Calculated properties

formula & symmetry & system & functional & E$_{strain}$ [meV per atom] & σ$_{uniaxial}$ (tensile > 0) [GPa] \\
\hline
MgZnO2 & C2/m & +1% uniaxial strain along [010] & r2SCAN & 0.775 & 2.591 \\